DFT results

## BaSnF6 [R-3m]
r2SCAN meta-GGA results
absorption edge at α = 10 μm⁻¹: 7.098 eV
R(589 nm): 4.206 %
refractive index at 589 nm: 1.516
imaginary part of the refractive index at 589 nm: 0.000
refractive index at 193 nm: 1.736
imaginary part of the refractive index at 193 nm: 0.007

## Ag₂B₂SSe₃ [P1, triclinic]
GW (G0W0 from PBE) results
absorption edge at α = 10 μm⁻¹: 3.263 eV
R(589 nm): 24.75 %
refractive index at 589 nm: 2.981
imaginary part of the refractive index at 589 nm: 0.000
refractive index at 193 nm: 2.163
imaginary part of the refractive index at 193 nm: 1.947

## Rb₅AuO₂Te [P4/mmm, tetragonal]
HSE06 hybrid DFT results
absorption edge at α = 10 μm⁻¹: 3.816 eV
R(589 nm): 9.286 %
refractive index at 589 nm: 1.877
imaginary part of the refractive index at 589 nm: 0.000
refractive index at 193 nm: 1.906
imaginary part of the refractive index at 193 nm: 1.149

## Y₂Ga₄ScAlN₈ [Amm2, orthorhombic]
DFT (PBEsol) results
absorption edge at α = 10 μm⁻¹: 3.144 eV
R(589 nm): 24.19 %
refractive index at 589 nm: 2.934
imaginary part of the refractive index at 589 nm: 0.061
refractive index at 193 nm: 2.030
imaginary part of the refractive index at 193 nm: 1.993

## rutile tin dioxide, Ge_{O}, 6.25% Ge substitution
r2SCAN meta-GGA results
absorption edge at α = 10 μm⁻¹: 3.049 eV
R(589 nm): 16.29 %
refractive index at 589 nm: 2.336
imaginary part of the refractive index at 589 nm: 0.184
refractive index at 193 nm: 2.222
imaginary part of the refractive index at 193 nm: 0.846

## ZnCuMo2O8 [P-1]
DFT (PBEsol) results
absorption edge at α = 10 μm⁻¹: 2.304 eV
R(589 nm): 26.30 %
refractive index at 589 nm: 3.051
imaginary part of the refractive index at 589 nm: 0.383
refractive index at 193 nm: 2.039
imaginary part of the refractive index at 193 nm: 1.258

## SnPb₅S₃Te₃ [Cm, monoclinic]
M11 results
absorption edge at α = 10 μm⁻¹: 5.861 eV
R(589 nm): 21.84 %
refractive index at 589 nm: 2.755
imaginary part of the refractive index at 589 nm: 0.000
refractive index at 193 nm: 4.805
imaginary part of the refractive index at 193 nm: 0.684

## ullmannite-type IrSbSe
HSE06 hybrid DFT results
absorption edge at α = 10 μm⁻¹: 2.527 eV
R(589 nm): 38.70 %
refractive index at 589 nm: 4.291
refractive index at 193 nm: 2.031
imaginary part of the refractive index at 193 nm: 2.530

## Sr2BaBN3 [P4/mmm]
MN15 results
absorption edge at α = 10 μm⁻¹: 3.175 eV
R(589 nm): 14.85 %
refractive index at 589 nm: 2.254
imaginary part of the refractive index at 589 nm: 0.003
refractive index at 193 nm: 1.976
imaginary part of the refractive index at 193 nm: 1.006

## ordered PbSe₀.₃₇₅S₀.₆₂₅ [P2/m, monoclinic]
DFT (PBEsol) results
absorption edge at α = 10 μm⁻¹: 1.255 eV
R(589 nm): 53.02 %
refractive index at 589 nm: 5.653
imaginary part of the refractive index at 589 nm: 1.967
refractive index at 193 nm: 1.014
imaginary part of the refractive index at 193 nm: 1.485

## Sn₂Pb₃STe₄ [Imm2, orthorhombic]
r2SCAN meta-GGA results
absorption edge at α = 10 μm⁻¹: 1.230 eV
R(589 nm): 61.13 %
refractive index at 589 nm: 5.113
imaginary part of the refractive index at 589 nm: 3.904
refractive index at 193 nm: 1.264
imaginary part of the refractive index at 193 nm: 1.718

## SiC₂N₄ [Pn-3m, cubic]
r2SCAN meta-GGA results
absorption edge at α = 10 μm⁻¹: 4.939 eV
R(589 nm): 6.650 %
refractive index at 589 nm: 1.695
imaginary part of the refractive index at 589 nm: 0.000
refractive index at 193 nm: 1.599
imaginary part of the refractive index at 193 nm: 1.164

## HfZrTiS3Se3 [R3]
rev-vdW-DF2 results
absorption edge at α = 10 μm⁻¹: 1.042 eV
R(589 nm): 39.55 %
refractive index at 589 nm: 2.331
imaginary part of the refractive index at 589 nm: 2.081
refractive index at 193 nm: 1.629
imaginary part of the refractive index at 193 nm: 1.635

## LaTaN₂O [Fmmm, orthorhombic]
RS-DDH results
absorption edge at α = 10 μm⁻¹: 1.967 eV
R(589 nm): 31.27 %
refractive index at 589 nm: 3.424
imaginary part of the refractive index at 589 nm: 0.597
refractive index at 193 nm: 2.057
imaginary part of the refractive index at 193 nm: 1.161

## La₄SOSe₄ [Amm2, orthorhombic]
HSE06 hybrid DFT results
absorption edge at α = 10 μm⁻¹: 2.926 eV
R(589 nm): 25.14 %
refractive index at 589 nm: 3.011
imaginary part of the refractive index at 589 nm: 0.009
refractive index at 193 nm: 2.348
imaginary part of the refractive index at 193 nm: 2.074

## LaYSc₂O₈ [Cm, monoclinic]
r2SCAN meta-GGA results
absorption edge at α = 10 μm⁻¹: 4.434 eV
R(589 nm): 13.37 %
refractive index at 589 nm: 2.153
imaginary part of the refractive index at 589 nm: 0.000
refractive index at 193 nm: 2.406
imaginary part of the refractive index at 193 nm: 0.966